a-SiO2 with OH coverage of 4.1 nm⁻², C atom (in C2H5S; bonded to 3 H and C) of the adsorbed product of the step OH* + EtSH → SEt* + H2O, surface concentration Γ = 0.69 nm⁻² by r2SCAN+rVV10 (remark: one small patch, and a learned potential made the glass; the surface is metastable, as it has a lower form; the product may have lower forms) => bonded C–H distance 1.09 Å, interatomic distance between bonded C atoms 1.52 Å, height relative to the topmost heavy atom of the surface before adsorption 1.0 Å